Computed values

HSE06 predicts that RuTiSc (P6̄2m) has a C33 of 156.2 GPa, a C44 of 30.39 GPa, a polycrystalline Poisson's ratio ν (Hill average) of 0.409, a longitudinal sound velocity v_l (polycrystalline) of 5.256 km s⁻¹, a transverse acoustic velocity v_T in polycrystalline form of 2.061 km s⁻¹ and a Debye characteristic temperature from elastic data of 266.9 K. HSE06 predicts that SrTaPt (P4/nmm) has a C33 of 78.35 GPa, a C44 of 26.79 GPa, a polycrystalline Poisson's ratio ν (Hill average) of 0.315, a longitudinal sound velocity v_l (polycrystalline) of 3.377 km s⁻¹, a transverse acoustic velocity v_T in polycrystalline form of 1.755 km s⁻¹ and a Debye characteristic temperature from elastic data of 198.1 K. HSEsol gives ZrSnCl₆ (R3̄) a C33 of 31.20 GPa, a C44 of 16.20 GPa, a polycrystalline Poisson's ratio ν (Hill average) of 0.233, a longitudinal sound velocity v_l (polycrystalline) of 3.013 km s⁻¹, a transverse acoustic velocity v_T in polycrystalline form of 1.778 km s⁻¹ and a Debye characteristic temperature from elastic data of 194.5 K. HSE06 gives PtFeCaSi₂ (I4̄m2) a C33 of 217.3 GPa, a C44 of 85.68 GPa, a polycrystalline Poisson's ratio ν (Hill average) of 0.214, a longitudinal sound velocity v_l (polycrystalline) of 5.928 km s⁻¹, a transverse acoustic velocity v_T in polycrystalline form of 3.576 km s⁻¹ and a Debye characteristic temperature from elastic data of 467.2 K. PBEsol gives BiAgF₄ (P4/mmm) a C33 of 104.0 GPa, a C44 of 15.28 GPa, a polycrystalline Poisson's ratio ν (Hill average) of 0.362, a longitudinal sound velocity v_l (polycrystalline) of 3.946 km s⁻¹, a transverse acoustic velocity v_T in polycrystalline form of 1.834 km s⁻¹ and a Debye characteristic temperature from elastic data of 249.3 K. CAM-B3LYP+SOC gives Na2GeTeO6 (R-3) a C33 of 332.3 GPa, a C44 of 71.29 GPa, a polycrystalline Poisson's ratio ν (Hill average) of 0.280, a longitudinal sound velocity v_l (polycrystalline) of 7.569 km s⁻¹, a transverse acoustic velocity v_T in polycrystalline form of 4.183 km s⁻¹ and a Debye characteristic temperature from elastic data of 637.9 K. r²SCAN predicts that LuSi₂NbO₈ (I4̄m2) has a C33 of 493.6 GPa, a C44 of 101.9 GPa, a polycrystalline Poisson's ratio ν (Hill average) of 0.295, a longitudinal sound velocity v_l (polycrystalline) of 7.924 km s⁻¹, a transverse acoustic velocity v_T in polycrystalline form of 4.272 km s⁻¹ and a Debye characteristic temperature from elastic data of 640.8 K. rVV10 predicts that Zr2Sn2PtS10 (P-3m1) has a C33 of 38.05 GPa, a C44 of 11.09 GPa and a polycrystalline Poisson's ratio ν (Hill average) of 0.247. BEEF-vdW predicts that BaBiAsO6 (P312) has a C33 of 98.32 GPa, a C44 of 30.36 GPa, a polycrystalline Poisson's ratio ν (Hill average) of 0.304, a longitudinal sound velocity v_l (polycrystalline) of 4.673 km s⁻¹, a transverse acoustic velocity v_T in polycrystalline form of 2.482 km s⁻¹ and a Debye characteristic temperature from elastic data of 326.2 K. HISS predicts that Sc2GeS (P63/mmc) has a C33 of 193.2 GPa, a C44 of 54.72 GPa, a polycrystalline Poisson's ratio ν (Hill average) of 0.252, a longitudinal sound velocity v_l (polycrystalline) of 6.188 km s⁻¹, a transverse acoustic velocity v_T in polycrystalline form of 3.561 km s⁻¹ and a Debye characteristic temperature from elastic data of 435.4 K. PBEsol predicts that InGaTa₄C₂ (P6̄m2) has a C33 of 318.6 GPa, a C44 of 137.9 GPa, a polycrystalline Poisson's ratio ν (Hill average) of 0.255, a longitudinal sound velocity v_l (polycrystalline) of 5.202 km s⁻¹, a transverse acoustic velocity v_T in polycrystalline form of 2.985 km s⁻¹ and a Debye characteristic temperature from elastic data of 403.6 K. PBEsol predicts that InBNAs (R3m) has a C33 of 294.2 GPa, a C44 of 44.33 GPa, a polycrystalline Poisson's ratio ν (Hill average) of 0.269, a longitudinal sound velocity v_l (polycrystalline) of 5.888 km s⁻¹, a transverse acoustic velocity v_T in polycrystalline form of 3.309 km s⁻¹ and a Debye characteristic temperature from elastic data of 446.8 K. PBEsol gives AlP₃ (R3̄m) a C33 of 110.7 GPa, a C44 of 29.93 GPa, a polycrystalline Poisson's ratio ν (Hill average) of 0.280, a longitudinal sound velocity v_l (polycrystalline) of 6.682 km s⁻¹, a transverse acoustic velocity v_T in polycrystalline form of 3.694 km s⁻¹ and a Debye characteristic temperature from elastic data of 481.3 K. PBEsol gives SrScInSnO6 (R3) a C33 of 202.7 GPa, a C44 of 56.39 GPa, a polycrystalline Poisson's ratio ν (Hill average) of 0.315, a longitudinal sound velocity v_l (polycrystalline) of 6.225 km s⁻¹, a transverse acoustic velocity v_T in polycrystalline form of 3.237 km s⁻¹ and a Debye characteristic temperature from elastic data of 456.6 K. PBEsol gives Sc₂GeN (P6₃/mmc) a C33 of 256.6 GPa, a C44 of 94.41 GPa, a polycrystalline Poisson's ratio ν (Hill average) of 0.220, a longitudinal sound velocity v_l (polycrystalline) of 7.158 km s⁻¹, a transverse acoustic velocity v_T in polycrystalline form of 4.291 km s⁻¹ and a Debye characteristic temperature from elastic data of 573.3 K. HISS+SOC gives CaGeSeO₆ (P312) a C33 of 161.5 GPa, a C44 of 54.58 GPa, a polycrystalline Poisson's ratio ν (Hill average) of 0.271, a longitudinal sound velocity v_l (polycrystalline) of 7.139 km s⁻¹, a transverse acoustic velocity v_T in polycrystalline form of 4.005 km s⁻¹ and a Debye characteristic temperature from elastic data of 590.1 K.